Compound  System  Functional  Remark  Adsorption energy for molecular (undissociated) adsorption, negative if favorable [eV]
amorphous SiO₂ at 4.1 OH per nm² with surface O-MoOF₃* formed via O-H* + MoOF₄ → O-MoOF₃* + HF  H2 adsorbed, 1.45 nm² surface unit cell  optB88-vdW//r²SCAN+rVV10  not checked against measurements; one patch of a glass that a learned potential made; the slab has a lower form  -0.15